Computed values

Calculations on a bilayer of MoSiGeN4 (N-Si-N-Mo-N-Ge-N from the bottom) midway between AbBcBbA BcCaCcB and AbBcBbA CaAbAaC stacking (stacking written from the bottom layer up, anion sites capitalized) with HSE06-D3(BJ) on r2SCAN+rVV10 geometries (remark: not checked against measurements; sensitive to the layer spacing, which this method didn't relax) yield a ΔE relative to AbBcBbA BcCaCcB stacking of 15.70 meV per unit cell.